Task: estimate the LC-ωPBE-D3(BJ)/SMD//B3LYP-D4 result for the wet-etch step in which aqueous OH⁻ breaks the Ti-O bond of the TiO2 cluster model Ti(OH)2F-OTi(OH)3 (hydrolytic pathway, 1 M etchant, 3 added explicit waters) (remark: this method missed its lab check; includes the metal's uptake of water; the metal may hold too few waters; forms with a further bridge, which can be much lower, were left out).
Answer: Gibbs energy of the reactant complex relative to the separated reactants (25 °C) -50.1 kJ/mol, Gibbs energy of the transition state relative to the separated reactants (Ti-O breaks, 25 °C) -8.2 kJ/mol and Gibbs energy of the product complex relative to the separated reactants (25 °C) -21.7 kJ/mol